Computed values

InGaZnO4:Re (R3m, 11.1% substitution on the Zn site, [Re] = 1.4×10²¹ cm⁻³), layer-segregated Ga–Zn crystal, periodic neutral dopants, host r2SCAN lattice, Wyckoff site symmetry 1, SOC off by LAK on r2SCAN geometries (remark: not checked against measurements; another form is close in energy, and other methods may prefer it) -> mean energy of the minority-spin Re d level in the conduction band (above the valence band edge) 4.70 eV, bottom of the minority-spin Re d level in the conduction band (above the valence band edge) 4.20 eV, top of the minority-spin Re d level in the conduction band (above the valence band edge) 5.27 eV, filling of the minority-spin Re d level in the conduction band 0.0 %, share on Re of the minority-spin Re d level in the conduction band 65 %